Simulation summary

GdS$_2$H [P2$_1$/m] | r²SCAN | electron effective mass for density of states calculations: 1.4 m_e | conduction band effective density of states N$_c$ at 300 K: 4.1e+19 cm⁻³ | CB1–CB2 separation within the CBM spin channel: 0.32 eV | hole effective mass m$_h$*: 0.73 m_e | effective hole mass for density of states calculations: 2.5 m_e | valence-band effective DOS at 300 K: 9.7e+19 cm⁻³
K$_6$Cl$_5$F [C2/m] | r2SCAN+rVV10 | electron effective mass for density of states calculations: 0.47 m_e | conduction band effective density of states N$_c$ at 300 K: 8e+18 cm⁻³ | energy distance from the lowest conduction band to the next: 1.93 eV | hole effective mass m$_h$*: 4.9 m_e | effective hole mass for density of states calculations: 6.7 m_e | valence-band effective DOS at 300 K: 4.4e+20 cm⁻³
GdOF [P4/nmm] | r²SCAN | electron effective mass for density of states calculations: 5.3 m_e | conduction band effective density of states N$_c$ at 300 K: 3.1e+20 cm⁻³ | CB1–CB2 separation within the CBM spin channel: 0.13 eV | hole effective mass m$_h$*: 2.4 m_e | effective hole mass for density of states calculations: 12 m_e | valence-band effective DOS at 300 K: 9.9e+20 cm⁻³
RbCuC$_2$O$_6$ [R$\bar{3}$] | r²SCAN | electron effective mass for density of states calculations: 18 m_e | conduction band effective density of states N$_c$ at 300 K: 2e+21 cm⁻³ | CB1–CB2 separation within the CBM spin channel: 0.00 eV | E$_{CBM}$(opposite spin) − E$_{CBM}$: 4.16 eV | hole effective mass m$_h$*: 3.9 m_e | effective hole mass for density of states calculations: 9.3 m_e